Simulation summary

## Σ5 (001) twist grain boundary in L12 Al3Sc
LAK + Landauer transport results
remark: the same calculation in r2SCAN missed its lab check on pure metals' clean boundaries
resistance–area product (RA): 1.83 fΩ m²
⟨R⟩, average electron reflection probability: 51.4 %
Landauer–Büttiker conductance per unit area: 0.2814 ×10¹⁵ S/m²

## Σ43 (335)[1-10] symmetric tilt grain boundary in bcc W
r2SCAN + Landauer transport results
remark: this method missed its lab check; may not be converged
resistance–area product (RA): 1.09 fΩ m²
⟨R⟩, average electron reflection probability: 47.7 %
Landauer–Büttiker conductance per unit area: 0.4369 ×10¹⁵ S/m²

## 7 atomic layers of Ta-terminated rocksalt TaN(111) between MnP-type PtSi(010) leads, stack listed bottom to top, 1:4:1 surface unit cells, maximum strain 2.9%, twist between close-packed rows of successive crystals 15° then 15°
PBEsol + Landauer transport results
remark: the same calculation in r2SCAN missed its lab check on sharp joins of pure metals; an idealized interface; a layer is distorted or partly rebuilt
resistance–area product (RA): 3.34 fΩ m²
⟨R⟩, average electron reflection probability: 58.5 %
Landauer–Büttiker conductance per unit area: 0.1755 ×10¹⁵ S/m²

## the asymmetric 37° grain boundary (-4 -3 5)/(-1 0 1) in θ-CuAl2
r2SCAN + Landauer transport results
remark: this method missed its lab check on pure metals' clean boundaries; a lower structure may exist; a form of nearly equal energy has another resistance
resistance–area product (RA): 0.637 fΩ m²
R̄ (incident from (-4 -3 5) grain): 38.2 %
R̄ (incident from (-1 0 1) grain): 38.5 %
Landauer–Büttiker conductance per unit area: 0.6031 ×10¹⁵ S/m²